Within r2SCAN+rVV10, Tl2Pb3Br8 in No. 12 is found to have a mean net atomic charge of Tl from Bader analysis of 0.72 e, a mean net atomic charge of Pb from Bader analysis of 1.19 e and a mean net atomic charge of Br from Bader analysis of -0.63 e.